First-principles data

R8 Ge in R-3, -2.25% biaxial strain in the (11-20) plane, other dimensions held by GGA-PBEsol => ⟨d_NN⟩ 2.451 Å, shortest Ge nearest-neighbour distance 2.445 Å, maximum distance from Ge to its first-shell neighbors 2.513 Å
orthorhombic SnGeS2 in Pmc21, on the lattice of SnGeSe2 by rVV10 => ⟨d_NN⟩ 2.544 Å, mean S-site bond distance (CN = 3) 2.629 Å
trigonal B3N2As in P3m1, on the lattice of B3N2P by GGA-PBEsol => ⟨d_NN⟩ 1.596 Å, mean As-site bond distance (CN = 4) 1.915 Å
trigonal In8WSSe6 in P3m1, +2.25% shear strain between [1-100] and [11-20] by r2SCAN+rVV10 => ⟨d_NN⟩ 2.618 Å, shortest Se nearest-neighbour distance 2.460 Å, maximum distance from Se to its first-shell neighbors 2.641 Å